Si: silicon with 2 Al and 1 As added, and 1 Si removed, in charge state +2, structure 853d1c by PBEsol => energy change from the start 0.22 eV